Calculated properties

Ca3Zn3Te2O12 (Ia-3d), Te on Zn's site / r2SCAN with HSE06 band edges (remark: further charges may be stable) / trap level E_t − E_v (4+/2+): 0.88 eV / trap depth E_c − E_t (4+/2+): 3.35 eV / trap level E_t − E_v (2+/+): 2.96 eV / trap depth E_c − E_t (2+/+): 1.27 eV / trap level E_t − E_v (+/0): 3.45 eV / trap depth E_c − E_t (+/0): 0.78 eV